Computed values

Compound; Space group; System; Theory; Remark; Result; experimental value
TaVW4(110); P4/mmm, #123; 8.9 Å film; DFT (PBEsol); -; vacuum work function 4.82 eV; -
Y3RuAl3Sn2(10-10); P-62m, #189; 18.6 Å film; hybrid DFT (HSE06); -; theoretical E_g 0.00 eV; -
BaO2; Pnma, #62; -; vdW-DF-cx; doubtful: it includes the strain energy of another functional's geometry; heat of formation -2.10 eV atom⁻¹; BaO2 (I4/mmm): formation enthalpy = -629.7 kJ/mol (298 K)
ZrRuRhGa; F-43m, #216; titanium dopant on a zirconium site (Ti_Zr), 1 in 8; DFT (PBEsol); -; density of states within about 0.4 eV of the Fermi energy 0.165 states/eV per atom; -
Pt2NiCu5; Pbam, #55; -; DFT (r2SCAN); -; density of states within about 0.4 eV of the Fermi energy 0.695 states/eV per atom; -
YbRu2Ge2; I4/mmm, #139; neutral germanium-site vacancy (V_Ge), 25-atom cell, from the pure elements; PET-OMat-S (machine-learned potential); -; formation energy E_f 3.20 eV; -
Nb4Cr2RuPd; Pm, #6; -; PET-OMat-S (machine-learned potential); -; heat of formation 0.00 eV atom⁻¹; -
ScCo3B2; P6/mmm, #191; -; DFT (PBEsol); -; density of states within about 0.4 eV of the Fermi energy 0.605 states/eV per atom; -
Pd4Au3Sn; I4/mmm; (100) surface, 4.2 Å film; HSE12s; -; theoretical E_g 0.00 eV; -
HfZrGa2; I-4m2, #119; -; DFT (PBEsol); without LO-TO splitting; ω_max(Γ) 259 cm⁻¹; -
CaHfZrIr2; I-4m2; -; RPA@r²SCAN; -; energy of mixing ΔE_mix (reference states: CaHf2Ir2 and CaZr2Ir2, both in space group I4/mmm) -0.980 meV atom⁻¹; -
Cs2NbCl4I2; I4/mmm; -; DFT (r2SCAN); -; theoretical E_g 0.00 eV; -